Simulation summary

[r2SCAN shifted to the HSE06 gap] monoclinic Ag1 Cr2 Mg1 O8 (C2/m, No. 12): linear absorption coefficient (direct transitions, 589 nm) = 15 per μm